With r2SCAN, we obtain for Ga<sub>3</sub>Pt<sub>4</sub>PdSr<sub>2</sub> (P-4m2, no. 115) a reflectance at 450 nm of 49 %, a reflectance at 550 nm of 51 %, a reflectance at 633 nm of 57 % and a reflectance at 650 nm of 58 %.

Calculations on IrRh<sub>3</sub>Ca<sub>2</sub>P<sub>4</sub> (P-4m2, no. 115) with r2SCAN yield a cell volume per atom of 16 A^3/atom.

With r2SCAN+rVV10, we obtain for PbLa2Br2 (P-3m1) a m<sub>h</sub>* (ab plane) of 0.89 m₀ and a hole effective mass along [001] of 11 m₀.

Calculations on CaS<sub>2</sub>O<sub>3</sub>·6H<sub>2</sub>O (P-1, no. 2) with r2SCAN+rVV10 shifted to the HSE06 gap yield an E<sub>onset</sub> (direct absorption, α = 1/μm) of 5.87 eV, a calculated optical absorption onset relative to E<sub>g</sub> of 0.11 eV, an E<sub>onset</sub> (direct absorption, α = 10/μm) of 6.10 eV, a direct-transition absorption coefficient α(589 nm) of 0.00 per μm and a limiting efficiency of a 0.5-micrometre-thick solar cell based on the direct absorption spectrum of 0.0 %.

With r2SCAN, we obtain for CuIr<sub>2</sub>Ti<sub>3</sub> (Cmmm, no. 65) a density of states at the Fermi level with spin-orbit coupling of 0.49 per eV per atom and a cohesive energy per atom with spin-orbit coupling (SOC) of 5.80 eV atom⁻¹.

With r2SCAN, we obtain for SnZnRh<sub>2</sub> (P4/mmm, no. 123) a calculated E<sub>g</sub>^SOC of 0.00 eV.

Calculations on BeAlH5 (C2/c) with r2SCAN yield a CBM effective mass of 0.51 m₀.

Calculations on Zn<sub>4</sub>NiBa (Immm, no. 71) with r2SCAN yield an unscreened free-electron (Drude) plasma energy of 3.17 eV, a smallest eigenvalue of the unscreened plasma frequency tensor of 2.47 eV, a lowest volume plasmon energy E<sub>p</sub> of 9.79 eV, a Q<sub>LSP</sub> (−ε′/ε″) at 633 nm of 0.41, an opaque-surface solar absorptance α<sub>sol</sub> of 37 % and a visible light transmission (VLT) through a 10 nm film of 30 %.